First-principles data

| Crystal | Symmetry | Functional | Remark | Lowest optical-branch frequency at the BZ center (negative for an imaginary mode) [cm^-1] |
|---|---|---|---|---|
| Pb2GeSiO8 | C2/m | DFT (r2SCAN) | - | 70.31 |
| AlInTeS5 | P1 | PET-MAD-S 1.6 (machine-learned potential) | doubtful: this method may have relaxed the cell to another structure than the given one | 52.59 |
| Au₂In₂SeS₃ | Cm | hybrid DFT (HSE06) | - | 48.78 |
| MoPt₈ | I4/mmm | PET-OMat-S (machine-learned potential) | - | 85.97 |